compound & theory & remark & result \\
\hline
YZr on amorphous SiO2 & r2SCAN with HSE06 band edges & a learned potential made the glass; doubtful & hole barrier height 6.10 eV \\
ZrSiO₄(100)/MgTe₂O₅(110) stack & r2SCAN+rVV10 & - & work of separation 1.01 J/m2; smallest cross-interface atomic separation 2.04 Å; dipole-induced potential shift at the interface 0.609 eV \\